First-principles data

Calculations on a surface O atom (bonded to H and Si, and to Mg of the adsorbate; 0.5 Å below the adsorbate-free surface's top heavy atom) beside the adsorbed product of the step O-Mg(EtCp)* + O3 → O-Mg(EtCpO3)* (earlier: Mg(EtCp)2 binds at O-H and loses EtCp as EtCpH) on α-cristobalite SiO2(101) with 4.9 Q³ silanols/nm² (areal coverage of 0.61 per square nanometer) with HSE06 ΔSCF on r2SCAN+rVV10 geometries (remark: its lab check passed, but had no case like this; the product may have lower forms) yield an O 1s binding energy (referenced to the vacuum level of the adsorbate-free surface, calibrated to one measured line) of 538.20 eV and a ΔE_B(O 1s) relative to the substrate line of 0.25 eV. Calculations on a surface O atom (bonded to H and 2 Hf, and to Zr of the adsorbate; level with the adsorbate-free surface's top heavy atom) beside the adsorbed product of the step O-H* + ZrCp(NMe2)3 → O-Zr(C5H5)(NMe2)2* + HNMe2 on hydroxylated (001) surface of monoclinic HfO2 with 7.6 bridging OH groups per nm² (areal coverage of 0.95 per square nanometer) with PBEsol ΔSCF on r2SCAN+rVV10 geometries (remark: its lab check passed, but had no case like this; the product may have lower forms) yield an O 1s binding energy (referenced to the vacuum level of the adsorbate-free surface, calibrated to one measured line) of 537.22 eV and a ΔE_B(O 1s) relative to the substrate line of 1.82 eV.